Computed values

## Ni(111) (clean surface), ordered monolayer of the phosphonic acid C11H25O3P (R-PO(OH)2 → RPO3H* + ½ H2, R = undecyl), 4.81 molecules/nm², 1 per cell
BEEF-vdW on rev-vdW-DF2 geometries results
remark: this kind of calculation missed its lab check; such changes were mostly too negative
work function change upon coating: -1.13 eV

## bare RuAl(110), ordered monolayer of the amine C18H39N (R-NH2 → RNH2*, R = octadecyl), 3.99 molecules per nm², 1 per cell
r²SCAN+rVV10 on rev-vdW-DF2 geometries results
remark: this kind of calculation missed its lab check; r2SCAN+rVV10's magnetism here may be an artefact; such changes were mostly too negative
work function change upon coating: -2.67 eV

## bare Ta(110), ordered monolayer of C6H6O (R-OH → RO* + ½ H2, R = phenyl), 3.72 molecules per nm², 2 per cell
rev-vdW-DF2 results
remark: this kind of calculation missed its lab check; such changes were mostly too negative; a ring has leant over, and binds through its carbons
work function change upon coating: -1.87 eV

## pristine (010) surface of β-Ga2O3, ordered monolayer of the phosphonic acid C6H7O3P (R-PO(OH)2 → RPO3H* + H*, R = phenyl, H* on a surface anion), 4.37 molecules/nm², 3 per cell
optB88-vdW on rev-vdW-DF2 geometries results
remark: this kind of calculation missed its lab check; such changes were mostly too negative; protons moved, so the layer isn't quite the equation's product
work function shift ΔΦ on coating (vacuum-level step, excluding band bending): -1.35 eV